r2SCAN run on V2Pt5NiSi8 (space group Pm) finished: mean bond length at the V site for 10-fold coordination = 2.628 Å